At the GAM level, the (11-20) surface of YNi4ZnSn2 in R-3m (10.5 Å film) shows a workfunction of 4.14 eV. At the OFR2 level, P substituting for C in YbNi2B2C in I4/mmm (1 in 5) shows a density of states N(E) averaged over approximately EF ± 0.4 eV of 0.274 states/eV per atom. According to WC, a (110)-cut slab of ordered Sr1.5Ca0.5Zn (film thickness ~8 Å) has a workfunction of 1.41 eV. At the SevenNet-l3i5 (machine-learned potential) level, the Cd(Ga) defect in GaS in No. 166 (site fraction 1/14) (remark: doubtful: it includes the strain energy of another functional's geometry) shows a substitution energy E_sub of 0.95 eV.